Within DFT-r2SCAN, CHf3O4 in Cmcm is found to have an E_f of -2.99 eV/atom.